DFT results

compound; symmetry; system; functional; remark; result
LuSF; #166; +1.12% shear strain between [0001] and [11-20]; r2SCAN; -; "lowest optical phonon at the zone centre (negative if imaginary) 44.99 cm⁻¹; mean electronic relative permittivity 4.599; long-wavelength refractive index (mean over directions) 2.144"
VMnIrAu; #47; -; r2SCAN+rVV10; doubtful; magnetic moment 0.46 μB/atom
C₂₂H₁₂N₂O₂S; #2; at 0.5 GPa; r2SCAN+D3(BJ); doubtful: the cell isn't fully relaxed; lowest optical phonon at the zone centre (negative if imaginary) 37.27 cm⁻¹
Mg₂Cu₄SiGeS₆Se₂; #8; at 10 GPa; LAK; -; electron effective mass 0.45 m_e
Ca2Fe2N3; C2/m; -; PBEsol+DMFT; -; "largest lasting moment of a d shell in the paramagnet 0.881 μB; largest instantaneous moment of a d shell 2.102 μB; mass enhancement of the quasiparticles 1.908"
Mn₂CrGeS₆; #146; +1.5% uniaxial strain along [0001]; MACE-MPA-0 (machine-learned potential); -; volume 18.1 Å³/atom
BaCaBiBr; R-3m; -; r2SCAN; -; "lattice constant a 5.305 Å; lattice constant c 39.24 Å; density 4.858 g/cm³; mean distance to the nearest neighbour 3.240 Å; shortest distance from Bi to its first shell of neighbours 3.205 Å; longest distance from Bi to its first shell of neighbours 3.734 Å"
C₁₀H₄F₂O₂Se; #62; -; optPBE-vdW; -; volume 11.7 Å³/atom